LC-ωPBE-D3(BJ)/SMD//B3LYP-D4 predicts that aqueous Ge-Si scission with HF2⁻ as the etching species (GeHF2-SiH3 cluster for SiGe) (plus 3 explicit H2O, etchant conc. 1 M, proceeding associatively on a path other than the lowest found) (remark: this method missed its lab check; rough, as a constrained structure stands in for a saddle; ωB97M-V's barriers for Ge and SiGe are far above those from measured etch rates) has an activation free energy at 25 °C (largest rise from the reactants or any earlier minimum) of 165.9 kJ/mol.

rev-vdW-DF2 predicts that O_Si in Ti5Si3(0001) (Si/Ti-terminated, site depth 5.1 Å) (O does not stay on-site when relaxed) (remark: this method missed its lab check on pure metals) has a substitutional formation energy E_f (μ_O from gaseous H2O minus H2, μ_Si from bulk solid Si) of 1.23 eV.

transition-state theory on HSE06-D3(BJ)//r²SCAN+rVV10 predicts that the reaction O-H* + HfI4 → O-HfI3* + HI at a full inhibitor layer of butylphosphonic acid (bound by BuPO3H2 + OH* → PC4H10O3* + H2O; 3.3 per nm²), less one molecule per cell, on amorphous HfO2 with 6.7 OH per nm² (1.19 nm² cell, gas at 10 Pa) (remark: not checked against measurements; from a constrained structure, not a true saddle; one patch of a glass that a learned potential made; the products lie above the transition state; with estimated vibrations) has a log10 of the site-normalized net reaction rate in s⁻¹ at 150 °C, with competing channels neglected of -1.1, a log10 of the site-normalized net reaction rate in s⁻¹ at 250 °C, with competing channels neglected of 1.9 and a log10 of the site-normalized net reaction rate in s⁻¹ at 350 °C, with competing channels neglected of 3.6.

binary-encounter-Bethe (BEB) theory on Hartree-Fock orbitals with an ωB97M-V threshold gives gaseous POCl3 (name: phosphoryl chloride) (remark: not checked against measurements) a Maxwellian EII rate coefficient at kT_e = 2 eV of 1.2e-16 m³/s, a Maxwellian EII rate coefficient at kT_e = 3 eV of 1.4e-15 m³/s, a Maxwellian EII rate coefficient at kT_e = 5 eV of 1.2e-14 m³/s and a Maxwellian EII rate coefficient at kT_e = 10 eV of 7.2e-14 m³/s.

r²SCAN+rVV10 gives monoclinic P21/c ZrO2 co-doped with Lu (12.5%) and Ta (12.5%) on the cation sublattice (fully relaxed Zr24Lu4Ta4O64 supercell, one special quasi-random structure) (remark: not checked against measurements) a shortest edge length of the pseudo-cubic unit cell of 5.119 Å, a length of the middle pseudocubic axis of 5.232 Å and a longest pseudocubic lattice constant of 5.273 Å.

HSE06 on r²SCAN geometries predicts that a Ga atom (bonded to 3 O; to 4 O without the defect; 1.73 Å from the defect) at an O vacancy (charge 0; the missing O was bonded to 2 Ga and 1 Zn; nearest metals Zn at 1.3 Å, Ga at 1.6 Å, Ga at 1.7 Å, Ga at 3.5 Å and In at 3.8 Å) in low-density a-InGaZnO4 model with ρ = 4.75 g·cm⁻³ (remark: such values missed their lab check; a learned potential made the glass) has a ⁷¹Ga quadrupolar coupling constant C_Q of 15.2 MHz.

ωB97M-V/C-PCM//B3LYP-D4 gives acid hydrolysis of the Si–N bond in the silicon nitride cluster model Si(NH2)2F-NHSiH3 by H3O⁺ in aqueous solution (plus 4 explicit H2O, etchant conc. 1 M, proceeding associatively on a path other than the lowest found) (remark: this method missed its lab check; a structure keeps a stray imaginary mode; ωB97M-V's Si-N barriers are far below those from measured etch rates) an activation free energy at 25 °C (largest rise from the reactants or any earlier minimum) of 43.6 kJ/mol.

ωB97M-V//ωB97X-D3(BJ) gives the gas-phase dissociation MgCp(SMe)⁺ → MgCp⁺ + SMe (remark: not checked against measurements) a D(0 K) of 1.70 eV.

HSE06-D3(BJ)//r²SCAN+rVV10 predicts that the reaction Co(hfac)2* + 2 H* (on O) → Co vacancy holding 2 H + Co(hfac)2(g) at a top Co atom (originally bonded to 5 O) on unpassivated CoO(100) surface (periodic surface cell, 1.42 nm² in area) (remark: not checked against measurements; a structure isn't fully relaxed; another spin state is close in energy; crowded by its periodic images) has an energy required for desorption of the etch product of 2.61 eV.

r²SCAN+rVV10//rev-vdW-DF2 predicts that the reaction step from Al(CH3)3* and MoO2Br2* to Al(CH3)3Br* and MoO2Br* on the Mo(110) facet (remark: this method puts whole depositions too far uphill; an adsorbate has partly split; a pose with a barely broken bond is lower) has a reaction energy with each species adsorbed separately of 1.16 eV.

transition-state theory on optB88-vdW//r²SCAN+rVV10 predicts that the reaction [C6H15O3Si]* + HfCp(NMe2)3 → NMe2* + [C6H15O3Si]Hf(C5H5)(NMe2)2* (HfCp(NMe2)3 = (cyclopentadienyl)tris(dimethylamido)hafnium) at a full inhibitor layer of trimethoxy(propyl)silane (bound by Si(nPr)(OMe)3 → SiC6H15O3* + ½ H2; 1.9 per nm²) on pristine Ru(0001) (1.57 nm² slab cell, gas phase at 10 Pa) (remark: not checked against measurements; an unconfirmed saddle; the product can fall back, so it assumes a further step that takes 1 s; with estimated vibrations) has a log10 of the site-normalized net reaction rate in s⁻¹ at 150 °C, with competing channels neglected of -25.9, a log10 of the site-normalized net reaction rate in s⁻¹ at 250 °C, with competing channels neglected of -23.2 and a log10 of the site-normalized net reaction rate in s⁻¹ at 350 °C, with competing channels neglected of -22.7.

B2GP-PLYP-D3(BJ)//ωB97X-D3(BJ) gives the gas-phase dissociative electron attachment e⁻ + Ir(allyl)2 → Ir(allyl)⁻ + allyl (remark: not checked against measurements) a thermochemical threshold at 0 K of 2.86 eV.

GGA-PBEsol predicts that off-center substitutional Ta at the Co site in CoSi2 [Fm-3m] (remark: not checked against measurements) has a formation energy above that of the most favorable Ta site, at the Co-rich extreme where the formation energy of a native defect falls to zero of 1.93 eV, a formation energy above that of the most favorable Ta site, at the Si-rich extreme where the formation energy of a native defect falls to zero of 1.08 eV and a defect formation energy relative to the lowest-energy Ta site, with chemical potentials halfway between their extremes of 1.51 eV.

transition-state theory on r²SCAN+rVV10 gives the reaction Si-H + NH3 → Si-NH2 + H2 of one molecule with one Si-H bond in non-crystalline SiC hydrogenated to 42 at.% H (cell formula Si40C44H60) (cleavage of one typical 1.49 Å bond between the attacked Si (bonded to 2 H, 2 C) and H (bonded to 1 Si)) (remark: not checked against measurements; the glass is a bond-switching model; no tunnelling or back reaction) a log10 of the pre-exponential factor in s⁻¹ at 25 °C, including the zero-point contribution of 13.9, a common logarithm of the rate constant in s⁻¹ at T = 400 °C, given a molecule neighboring the bond of -2.8, a log10 of the rate in s⁻¹, normalized per bond, at the equilibrium gas loading for 1 bar and 400 °C of -9.3, a log10 of the pre-exponential factor in s⁻¹ at 400 °C, including the zero-point contribution of 12.5, a common logarithm of the rate constant in s⁻¹ at T = 900 °C, given a molecule neighboring the bond of 3.3 and a log10 of the rate in s⁻¹, normalized per bond, at the equilibrium gas loading for 1 bar and 900 °C of -3.0.

r²SCAN + T-matrix and Boltzmann transport gives hydrogen at an interstitial site in zinc-blende BP [F-43m] (1×10²⁰ cm⁻³ of defects in the -1 charge state, neglecting phonon-carrier scattering) (remark: this method missed its lab check on dopants that give free carriers) an average phonon-defect scattering rate at 1.5 THz of 0.0095 ns⁻¹, an average phonon-defect scattering rate at 2 THz of 0.032 ns⁻¹, an average phonon-defect scattering rate at 3 THz of 0.21 ns⁻¹, an average phonon-defect scattering rate at 4 THz of 1.1 ns⁻¹, an average phonon-defect scattering rate at 6 THz of 100 ns⁻¹ and an average phonon-defect scattering rate at 8 THz of 96 ns⁻¹.

transition-state theory on rev-vdW-DF2//r²SCAN+rVV10 gives the reaction O-H* + RuCpEt(CO)2 → O-Ru(C5H5)(CO)2* + C2H6 (RuCpEt(CO)2 = dicarbonyl(cyclopentadienyl)(ethyl)ruthenium) on Cu2O(100) with a bridging OH density of 5.6 nm⁻², as a model of the native oxide on Cu (1.43 nm² slab cell, gas phase at 10 Pa) (remark: this method missed its lab check on sticking probabilities; with estimated vibrations) a log10 of the site-normalized net reaction rate in s⁻¹ at 150 °C, with competing channels neglected of -14.1, a log10 of the site-normalized net reaction rate in s⁻¹ at 250 °C, with competing channels neglected of -11.8, a log10 of the site-normalized net reaction rate in s⁻¹ at 350 °C, with competing channels neglected of -10.2 and a log10 of the site-normalized net reaction rate in s⁻¹ at 450 °C, with competing channels neglected of -9.0.

r²SCAN+rVV10 predicts that the ligand transfer F* + AlCl(CH3)2 → Cl* + AlF(CH3)2, which hands Cl to a top Al atom (originally bonded to 3 O and 3 F; already with 2 Cl in place of as many F) on fluorinated α-Al2O3(0001), with 15.3 F per nm² (1.37 nm² cell) (remark: not checked against measurements) has an E_ads before reaction (negative = bound) of -0.41 eV.

HSE06-D3(BJ)//r²SCAN+rVV10 predicts that the etch step (*O)SiF3 + H2O(g) → *OH + SiF3(OH)(g) (H2O breaking the last Si-O back bond; once the site has reacted with 2 HF) on amorphous SiO2 with an OH coverage of 4.1 nm⁻² (initial bond lengths at one Si site: Si–F 1.56, 1.57, 1.57 Å, Si–O 1.60 Å, cell area 1.45 nm²) (remark: not checked against measurements; a better way to the gas may need less; one patch of a glass that a learned potential made; one site of one small amorphous model; the surface is metastable, as it has a lower form) has a reaction energy of the product desorption step of 0.69 eV.

optB88-vdW//rev-vdW-DF2 predicts that Pt(CH3)2Cp adsorbed on Si-terminated PtSi(011) (axes b < a < c) (remark: the same calculation in rev-vdW-DF2 missed its lab check) has an E_form (ref. Pt(s), CH4(g), H2(g)) of 6.04 eV.

harmonic transition-state theory on optB88-vdW//rev-vdW-DF2 predicts that splitting of CF3C(O)CC(CF3)O* into co-products CC(CF3)O* and CF3CO* on the (111) face of rhodium (remark: the same calculation in rev-vdW-DF2 missed its lab check on barriers) has a log10 of the forward rate constant in s⁻¹ at 200 °C of 5.4, a log10 of the forward rate constant in s⁻¹ at 300 °C of 6.7, a log10 of the forward rate constant in s⁻¹ at 400 °C of 7.6 and a log10 k_b (s⁻¹ per site, unit coverages) at 300 °C of 4.5.

LAK on r²SCAN geometries gives an O atom (bonded to 3 Ga at 1.82 to 1.96 Å) in indium gallium oxide (amorphous, 1 In per 2 Ga) (melt-quench model no. 1, without defects) (remark: such values missed their lab check; a learned potential made the glass) an electric quadrupole coupling constant C_Q of the O-17 nucleus of 4.37 MHz.

rev-vdW-DF2 gives the reaction CHNH2* → CNH2* + H* on Ir(111) (remark: this method missed its lab check) a forward activation barrier from the adsorbed reactant of 0.86 eV.

ωB97M-V/SMD//B3LYP-D4 predicts that neutral aqueous hydrolysis of Si(OH)3–OSiF3 (a cluster mimicking SiO2) at the Si–O bond (associative pathway in pure water, 3 extra explicit H2O) (remark: this method missed its lab check; the change with temperature is unreliable) has an activation free energy at 80 °C (largest rise from the reactants or any earlier minimum) of 84.2 kJ/mol, a log10 of the Eyring rate constant per bond (s⁻¹) in pure water at 80 °C of 0.4, an activation free energy at 160 °C (largest rise from the reactants or any earlier minimum) of 99.8 kJ/mol and a log10 of the Eyring rate constant per bond (s⁻¹) in pure water at 160 °C of 0.9.

a collision-limit estimate on ωB97M(2)//PBE0-D3(BJ) gives the gas-phase reaction BCl3(PMe3) → BCl3 + PMe3 (remark: not checked against measurements) a log₁₀ of the upper-bound high-pressure-limit rate coefficient in s⁻¹ at 200 °C of 5.1, a log₁₀ of the upper-bound high-pressure-limit rate coefficient in s⁻¹ at 300 °C of 7.4 and a log₁₀ of the upper-bound high-pressure-limit rate coefficient in s⁻¹ at 400 °C of 9.0.